Calculations on the aqueous equilibrium [Ru(C2O4)(H2O)4]⁺ ⇌ [Ru(C2O4)(OH)(H2O)3] + H⁺ (ligand, in any protonation state: oxalate) with r2SCAN-D4/SMD//B3LYP-D4 with 12 explicit outer waters (remark: the same calculation in ωB97M-V/SMD missed its lab check; the method's mean absolute error on like measurements is 2.6 log units) yield a −log₁₀ Ka (T = 25 °C) of 2.8.
Calculations on Mg-doped m-HfO2 (P21/c), 9.38 cat% Mg, with 4.69% compensating O vacancies (0 GPa, Hf29Mg3O61 quasirandom supercell, single configuration) with HSE06 on r2SCAN+rVV10 geometries (remark: not checked against measurements) yield a relative energy with respect to the ferroelectric Pca2_1 phase of -62.1 meV per formula unit.
Calculations on an Al vacancy (V_Al) in α-alumina in No. 167 (charge +2, spin 3/2, about C1 symmetry, nucleus: O with 1 O at 1.48 Å and 2 Al at 2.07 to 2.08 Å, 2.71 Å from the atom with the most spin) with r2SCAN on HSE06 geometries (remark: a lower, rearranged state exists; the state is in doubt) yield a CQ(¹⁷O) of -19.9 MHz and a N↑ − N↓ in the atom's Voronoi cell of 0.099 electrons.
Calculations on the aqueous conversion of [Bi(C3H4N2)(H2O)7]³⁺ (dodecahedral, singlet, ligand bound by 1 ring N, protonated at ring N) to [Bi(C3H4N2)(H2O)8]³⁺ (capped square antiprismatic, singlet, ligand bound by 1 ring N, protonated at ring N) (balanced by liquid water; ligand, in any protonation state: pyrazole) with PBE0-D3(BJ)/SMD//B3LYP-D4 with no outer waters (remark: not checked against measurements) yield a ΔG° at 25 °C of 15.0 kJ/mol.
With ωB97X-D3(BJ), we obtain for gaseous NiBr (name: nickel monobromide) a ZPE of 0.020 eV and an ωe of 315 cm-1.
With transition-state theory on r2SCAN+rVV10, we obtain for the reaction OH* + Si(OH)(OtBu)3 → C12H27O4Si* + H2O (Si(OH)(OtBu)3 = tris(tert-butoxy)(hydroxy)silane) on amorphous SiO2 with 4.1 OH per nm² (1.45 nm² cell, gas at 10 Pa) (remark: this method missed its lab check on sticking probabilities; one patch of a glass that a learned potential made; the slab has a lower form; with estimated vibrations) an Arrhenius activation energy of the reaction from the adsorbed state at 250 °C of 1.43 eV, a log₁₀ of the Arrhenius prefactor for the surface reaction starting from the adsorbed state, in s⁻¹, at 250 °C of 12.7, a log10[k(250 °C)/s⁻¹] for the adsorbed precursor state reacting of -1.1, a base-10 logarithm of the reverse rate coefficient in s⁻¹ at 250 °C of -1.4 and a log10 of the reactive uptake coefficient at 250 °C of -6.9.
With LAK + defect scattering theory, we obtain for off-center Cl on the Ni site in Al3Ni in No. 62 (remark: not checked against measurements) an orientationally averaged specific residual resistivity (dilute limit) of 46.2 μΩ cm per at.%.
Calculations on monoclinic (P21/c) HfO2 with Zr on 75% of the cation sites, with the dopants filling adjacent cation planes in turn, normal to the polar phase's a axis (stress-free, Zr24Hf8O64 cell) with r2SCAN (remark: not checked against measurements) yield a mean high-frequency relative permittivity of 4.78.
Calculations on single Cr atom on S-deficient freestanding monolayer 1T-TiS2, one S atom removed from the top surface (at the transition state for crossing the sheet) with r2SCAN+rVV10 yield a height relative to the layer mid-plane (negative below) of 0.07 Å, a Bader charge on the Cr atom of 0.98 e, an atomic moment of chromium by Hirshfeld analysis of 2.74 μB, a total spin moment M_tot of 0 μB, a nearest-neighbor Cr–S distance of 2.30 Å and a nearest-neighbor Cr–Ti distance of 2.53 Å.
Calculations on a Ga atom (bonded to 5 O; to 4 O without the defect; 2.75 Å from the defect) at an O vacancy (charge +2; the missing O was bonded to 1 In and 2 Ga; nearest metals In at 2.0 Å, Ga at 2.7 Å, Ga at 3.0 Å, Ga at 3.2 Å and Ga at 3.7 Å) in low-density a-InGaZnO4 model with ρ = 4.75 g·cm⁻³ with HSE06 on r2SCAN geometries (remark: such values missed their lab check; a learned potential made the glass; includes a lasting rearrangement of the glass) yield a gallium-71 quadrupolar coupling C_Q of -15.6 MHz.
Calculations on the aqueous oxidation of the Ge-Ge bond of GeH2(GeH3)-GeH3 (a cluster model of germanium) by H2O2 with NH3 (3 extra explicit H2O, preassociated etchant at 1 mol/L, concerted oxidation) with B3LYP-D4/C-PCM (remark: this method missed its lab check; ωB97M-V's barriers for Ge and SiGe are far above those from measured etch rates) yield a free energy difference at 25 °C between the two points that fix the ωB97M-V barrier (upper minus lower) of 133.9 kJ/mol.
Calculations on the reaction Ta(CH3)3Cl2(g) + 3/2 Si2H6(g) → TaSi2(s) + SiCl2(g) + 3 H2(g) + 3 CH4(g) with r2SCAN+rVV10//rev-vdW-DF2 (remark: this method missed its lab check, putting depositions too far uphill) yield a reaction energy without zero-point or thermal corrections of -2.69 eV, a Gibbs free energy of reaction at 200 °C and 1 bar partial pressure of each gas of -4.83 eV, a Gibbs free energy of reaction at 300 °C and 1 bar partial pressure of each gas of -5.28 eV and a Gibbs free energy of reaction at 400 °C and 1 bar partial pressure of each gas of -5.73 eV.